First-principles data

crystal; symmetry; functional; remark; enthalpy of mixing ΔH_mix from the Fm-3m end members BaO and BaTe [meV per atom]
cubic Ba4TeO3; Pm-3m, no. 221; PBEsol+D3(BJ); doubtful: it includes the strain energy of another functional's geometry; 536.6
Ba4Te3O; Pm-3m; r²SCANh; doubtful: it includes the strain energy of another functional's geometry; 345.3